formula; system; functional; remark; ΔE_vac (adsorbate-covered minus adsorbate-free surface) [eV]
hydroxylated monoclinic HfO2(001), with 7.6 bridging OH per nm²; intact adsorbed HCOOH, coverage 0.95 per nm²; r2SCAN on r2SCAN+rVV10 geometries; at best metastable, as a reacted form is lower; -0.34
La2O3(0001) (hexagonal, hydroxylated, 10.0 OH/nm²); reacted acetic acid (split into C2H3O2 (on La) and H (on O)), surface coverage 0.83 nm⁻²; r2SCAN on r2SCAN+rVV10 geometries; "one of several forms of this termination; the surface is metastable, as it has a lower form; other products may be lower"; 0.41